Calculated properties

With r2SCAN+rVV10, we obtain for SiMe4 adsorbed on bare RuAl(110) (coverage 1.00 per nm², intact) (remark: this method missed its lab check) a binding energy to the surface (negative if bound) of -0.71 eV.

Calculations on HNEt2 adsorbed on amorphous Al2O3 with 7.2 OH per nm² (molecular adsorption, coverage 0.90 nm⁻²) with rev-vdW-DF2//r2SCAN+rVV10 (remark: not checked against measurements; one small patch, and a learned potential made the glass; the surface is metastable, as it has a lower form) yield a binding energy to the surface (negative if bound) of -1.33 eV.